Simulation summary

a-HfO₂-coated a-Al₂O₃, Hf atom (bonded to 7 O at 1.99 to 2.43 Å; 2.7 Å from the defect's centre; 1.0 Å into the amorphous HfO2 from the interface) at interstitial H (charge +1; 0.7 Å into the amorphous HfO2 from the interface) in a stack
functional: PBEsol ΔSCF on HSE06 geometries
remark: atoms' shifts narrowly missed their lab check; one small model of the interface; includes a wider rearrangement of the stack; the frozen core made Hf's shifts 21% too large in test molecules
ΔEB(Hf 4f) referenced to the average line position inside the a-HfO₂ layer without the defect: 0.64 eV
Hf 4f ΔBE (initial-state part, ref. mean BE inside a-HfO₂ without the defect): 0.56 eV
Hf 4f CLS, screening part (ref. mean line inside defect-free a-HfO₂): 0.08 eV